Computed values

HSE06 hybrid DFT gives Zr on Ge's site next to a vacancy of Ge in rutile GeO2 (P42/mnm) (in the lowest form on its migration path) (remark: a rival form or path lies close; not checked against measurements) a charge-state -4 relaxation volume, Fermi level pinned to the valence band edge of 22.2 Å3 and a relaxation volume in charge state -4 with the Fermi level at the conduction band minimum of -11.7 Å3.